First-principles data

* Au2 Ba1 (space group P6/mmm, #191): r²SCAN luminous transmittance in daylight (10 nm film) 37 %